Within r2SCAN (on a learned potential's structures, which DFT didn't relax again where its forces were small, with any size correction from that potential's own relaxations), HfPt6Sc (space group No. 166) (ion: Pt, by: vacancy, directions: 1) is found to have a V_Pt hopping barrier E_mig for the easiest percolating pathway of 2.07 eV.